Ag1 In2 Sr1 [R3m] by HSE → calculated energy gap 0.00 eV
InGa2AlSb4 [I-4], +1% uniaxial strain along [110] by GGA-PBEsol (remark: without LO-TO splitting) → highest-frequency Γ mode without LO–TO splitting 295 cm-1
ordered Hg<sub>0.5</sub>Cd<sub>0.5</sub>Se<sub>0.75</sub>Te<sub>0.25</sub> [Pm], (100)-plane biaxial strain: +1.5%, cell clamped out of plane by Stillinger-Weber (force field) → ΔE vs. the undeformed cell 4.691 meV/atom, average in-plane stress (σ<sub>xx</sub> + σ<sub>yy</sub>)/2 (tensile > 0) 1.664 GPa
A15 Mo<sub>3</sub>Si [Pm-3n] by PBEsol+SOC → DOS within ~0.2 eV of E<sub>F</sub> 0.490 states/eV per atom